Simulation summary

CaScCu<sub>2</sub>Ge<sub>2</sub> (space group P-3m1), neutral Sc vacancy (V<sub>Sc</sub>), pure-element reservoirs, 24-atom supercell by HSE06 (remark: doubtful: it includes the strain energy of another functional's geometry) → formation enthalpy 3.21 eV
NiBiAsO<sub>5</sub> (space group P-1), neutral Ni-on-As antisite defect (Ni<sub>As</sub>), pure-element reservoirs, 32-atom supercell by PBEsol → formation enthalpy 3.46 eV
Ca<sub>3</sub>Cu<sub>3</sub>Zn<sub>8</sub> (space group C2/m), neutral Zn vacancy (V<sub>Zn</sub>) (5-fold site), pure-element reservoirs, 28-atom supercell by PBEsol → formation enthalpy 1.07 eV
La<sub>2</sub>ScAlO<sub>6</sub> (space group R3), neutral Al self-interstitial (Al<sub>i</sub>), pure-element reservoirs, 30-atom supercell by MACE-MPA-0 (machine-learned potential) → formation enthalpy 1.85 eV
ZrReSe<sub>4</sub> (space group P-1), neutral Zr-on-Re antisite defect (Zr<sub>Re</sub>), pure-element reservoirs, 36-atom supercell by PET-OMat-S (machine-learned potential) (remark: doubtful: it includes the strain energy of another functional's geometry) → formation enthalpy -2.74 eV
InGa<sub>4</sub>Al<sub>2</sub>As<sub>7</sub> (space group R3m), neutral Ga vacancy (V<sub>Ga</sub>) (site 3 of 4), pure-element reservoirs, 42-atom supercell by SevenNet-0 (machine-learned potential) → formation enthalpy 2.23 eV
PbCdSeTe (space group R3m), neutral Te-on-Pb antisite defect (Te<sub>Pb</sub>), pure-element reservoirs, 28-atom supercell by r2SCAN (remark: doubtful: it includes the strain energy of another functional's geometry) → formation enthalpy 3.09 eV
Zr<sub>4</sub>TaN<sub>4</sub> (space group I4/m), neutral Zr vacancy (V<sub>Zr</sub>), pure-element reservoirs, 36-atom supercell by r2SCAN → formation enthalpy 3.67 eV